compound & space group & system & method & remark & result \\
\hline
Au$_6$In & P4/mmm & at the lattice parameters of Au$_6$Ag & r²SCAN & - & mean distance to the nearest neighbour 2.795 Å; mean distance from the In site to its 12 nearest neighbours 2.915 Å \\
HfTiMoPd & F-43m & at the lattice parameters of HfTiMoCu & r²SCAN & - & mean distance to the nearest neighbour 2.759 Å; mean distance from the Pd site to its 8 nearest neighbours 2.759 Å \\
WMoRhCu & Pmmm & on the lattice of WMoRhPt & r²SCAN & - & mean distance to the nearest neighbour 2.717 Å; mean distance from the Cu site to its 12 nearest neighbours 2.761 Å \\
Mg$_3$Ca & Pm-3m & at the lattice parameters of Mg$_3$Y & r²SCAN & - & mean distance to the nearest neighbour 3.299 Å; mean distance from the Ca site to its 12 nearest neighbours 3.299 Å \\
CaHN & I4mm & at the lattice parameters of SrHN & r²SCAN & - & mean distance to the nearest neighbour 1.473 Å; mean distance from the Ca site to its 10 nearest neighbours 2.679 Å \\
germanium carbide & R3m & at the lattice parameters of SiC & r²SCAN & - & mean distance to the nearest neighbour 1.885 Å; mean distance from the Ge site to its 4 nearest neighbours 1.886 Å \\
PtPdIn & C2/m & shear strain of +1.8% between the [010] and [001] directions & r²SCAN & - & mean distance to the nearest neighbour 2.758 Å; shortest distance from Pd to its first shell of neighbours 2.733 Å; longest distance from Pd to its first shell of neighbours 3.056 Å \\
Na$_3$Ag$_3$Sb$_2$ & R-3m & ε = +2% along [0001], all other strain components zero & HSE06 & - & mean distance to the nearest neighbour 2.996 Å; shortest distance from Sb to its first shell of neighbours 2.745 Å; longest distance from Sb to its first shell of neighbours 2.745 Å \\
MoFe$_5$ & C2/m & at the lattice parameters of MoCr$_5$ & GGA-PBEsol & - & mean distance to the nearest neighbour 2.466 Å; mean distance from the Fe site to its first shell of neighbours 2.633 Å \\
NbNi$_2$Ga & Fm-3m & at the lattice parameters of VNi$_2$Ga & r²SCAN & - & mean distance to the nearest neighbour 2.486 Å; mean distance from the Nb site to its 8 nearest neighbours 2.486 Å \\
NiAl$_2$ & Pnnm & at the lattice parameters of NiSi$_2$ & r²SCAN & - & mean distance to the nearest neighbour 2.232 Å; mean distance from the Al site to its 6 nearest neighbours 2.467 Å \\
CsInCl2 & C2/c & on the lattice of CsInBr2 & r²SCAN & - & mean distance to the nearest neighbour 2.940 Å; mean distance from the Cl site to its 5 nearest neighbours 3.398 Å \\
LuScIn & P4/nmm & at the lattice parameters of LaScIn & r²SCAN & - & mean distance to the nearest neighbour 3.130 Å; mean distance from the Lu site to its 9 nearest neighbours 3.481 Å \\
CaMg$_2$Pd$_3$ & P4/mmm & at the lattice parameters of CaMg$_2$Ag$_3$ & r²SCAN & - & mean distance to the nearest neighbour 2.911 Å; mean distance from the Pd site to its first shell of neighbours 3.128 Å \\
CaZnSi & C2/m & at the lattice parameters of CaZnAl & r²SCAN & - & mean distance to the nearest neighbour 2.734 Å; mean distance from the Si site to its 4 nearest neighbours 2.626 Å \\
Ag$_4$Pt$_2$GaSi & P-6m2 & at the lattice parameters of Mg$_4$Pt$_2$GaSi & r²SCAN & - & mean distance to the nearest neighbour 2.665 Å; mean distance from the Ag site to its 11 nearest neighbours 2.870 Å \\
Mn$_2$CoSi & F-43m & at the lattice parameters of Mn$_2$RuSi & r²SCAN & doubtful: a control may not isolate what it is meant to, or may not be quite as described & mean distance to the nearest neighbour 2.511 Å; mean distance from the Co site to its 8 nearest neighbours 2.511 Å \\
Rb$_2$Na$_2$SeTe & P4mm & at the lattice parameters of K$_2$Na$_2$SeTe & r²SCAN & - & mean distance to the nearest neighbour 3.133 Å; mean distance from the Rb site to its first shell of neighbours 3.755 Å \\
HfZrRh$_6$ & P4/mmm & at the lattice parameters of HfNbRh$_6$ & r²SCAN & - & mean distance to the nearest neighbour 2.742 Å; mean distance from the Zr site to its 12 nearest neighbours 2.756 Å \\
BaSrScNbO6 & Cm & +1% biaxial strain in the (001) plane, other dimensions held & r²SCAN & - & mean distance to the nearest neighbour 2.153 Å; shortest distance from Sr to its first shell of neighbours 2.661 Å; longest distance from Sr to its first shell of neighbours 3.140 Å \\
orthorhombic BaSrMgTe3 & Cmcm, no. 63 & on the lattice of BaCaMgTe3 & r²SCAN & - & mean distance to the nearest neighbour 2.969 Å; mean distance from the Sr site to its 6 nearest neighbours 3.262 Å \\
KRhSe$_2$ & R3m & +3% (0001) biaxial strain, out-of-plane dimension fixed & HSE06 & - & mean distance to the nearest neighbour 2.744 Å; shortest distance from Se to its first shell of neighbours 2.555 Å; longest distance from Se to its first shell of neighbours 2.559 Å \\
Ge$_6$SiO$_8$ & F-43m & at the lattice parameters of Sn$_6$SiO$_8$ & r²SCAN & - & mean distance to the nearest neighbour 1.834 Å; mean distance from the Ge site to its 2 nearest neighbours 1.915 Å \\
Mg2BeS3 & Cc & +4.5% shear strain between [010] and [001] & r²SCAN & - & mean distance to the nearest neighbour 2.231 Å; shortest distance from S to its first shell of neighbours 2.112 Å; longest distance from S to its first shell of neighbours 2.192 Å \\
indium bismuthide & P4/nmm & shear strain of +0.75% between the [100] and [001] directions & GGA-PBEsol & - & mean distance to the nearest neighbour 3.124 Å; shortest distance from In to its first shell of neighbours 3.124 Å; longest distance from In to its first shell of neighbours 3.830 Å \\
Mg$_2$SnHg$_3$Se$_3$Te$_3$ & Cm & at the lattice parameters of Mg$_2$ZnHg$_3$Se$_3$Te$_3$ & HSE06 & - & mean distance to the nearest neighbour 2.643 Å; mean distance from the Sn site to its 4 nearest neighbours 2.913 Å \\
Pb$_5$Sn$_3$Se$_8$ & R-3m & at the lattice parameters of Cd$_5$Sn$_3$Se$_8$ & r²SCAN & - & mean distance to the nearest neighbour 2.888 Å; mean distance from the Pb site to its 6 nearest neighbours 2.930 Å \\
WPd$_3$ & I4/mmm & at the lattice parameters of NbPd$_3$ & r²SCAN & - & mean distance to the nearest neighbour 2.759 Å; mean distance from the W site to its 12 nearest neighbours 2.785 Å \\
magnesium metagermanate ilmenite & - & +3% (10-10) biaxial strain, out-of-plane dimension fixed & HSE06 & - & mean distance to the nearest neighbour 1.917 Å; shortest distance from Mg to its first shell of neighbours 2.044 Å; longest distance from Mg to its first shell of neighbours 2.287 Å \\
Nb$_3$Zn$_2$In & P4/mmm & at the lattice parameters of Hf$_3$Zn$_2$In & r²SCAN & - & mean distance to the nearest neighbour 2.901 Å; mean distance from the Nb site to its 12 nearest neighbours 2.994 Å \\
Mg2Nb2Zr & I4/mmm & on the lattice of Mg2Hf2Zr & r²SCAN & - & mean distance to the nearest neighbour 3.113 Å; mean distance from the Nb site to its 12 nearest neighbours 3.140 Å \\
calcium carbide & C2/c & at the lattice parameters of SrC$_2$ & HSE06 & - & mean distance to the nearest neighbour 1.715 Å; mean distance from the Ca site to its 10 nearest neighbours 2.976 Å \\